Computed values

Compound & System & Functional & Remark & Result \\
\hline
dissociation step *CH₂C(C)CH → *CH₂CC + *CH on the (0001) facet of Ru & - & RPBE//rev-vdW-DF2 & not checked against measurements & ΔE_rxn (species adsorbed separately) -0.49 eV \\
O-transfer step from adsorbed CH₂CO to the Cu(111) surface, CH₂CO* → CH₂C* + O* & - & rev-vdW-DF2 & not checked against measurements & ΔE_rxn (species adsorbed separately) 0.54 eV \\
the reaction Ti(CH3CH(CH3)O)(NH2)* → Ti(CH3CH(CH3)O)(NH)* + H* on N/Ti-terminated TiN(100) & - & rev-vdW-DF2 & this method puts whole depositions too far uphill & ΔE_rxn (species adsorbed separately) 0.74 eV \\
amorphous MoO3 with 4.1 OH per nm² (a model of molybdenum's native oxide) & reaction Hf(OtBu)4 → Hf(OtBu)3* + OtBu* (Hf(OtBu)4 = tetrakis(tert-butoxo)hafnium), 1.46 nm² cell & rev-vdW-DF2//r2SCAN+rVV10 & not checked against measurements; one patch of a glass that a learned potential made & reaction energy with the products still adsorbed, referenced to the separated reactants -1.64 eV \\
surface reaction Rh(CH₂CHCH₂)(ads) + H(ads) → Rh(ads) + CH₃CHCH₂(ads) on Rh(111) & - & RPBE//rev-vdW-DF2 & this method puts whole depositions too far uphill & ΔE_rxn (species adsorbed separately) 0.74 eV \\
H-transfer step from adsorbed CCHCH₂CHCCHCH₂CO to the Ir(111) surface, CCHCH₂CHCCHCH₂CO* → CCHCH₂CHCCCH₂CO* + H* & - & rev-vdW-DF2 & not checked against measurements & ΔE_rxn (species adsorbed separately) -0.06 eV \\
the reaction CCHCH(O)CCC* → CCCCHO* + CHC* on Mo(110) & - & rev-vdW-DF2 & not checked against measurements & ΔE_rxn (species adsorbed separately) -1.00 eV \\
the reaction CH3Cl* → CH3* + Cl* on Ni-terminated δ-Ni2Si(100) (axes b < a < c) & - & optB88-vdW//rev-vdW-DF2 & not checked against measurements & ΔE_rxn (species adsorbed separately) -1.03 eV \\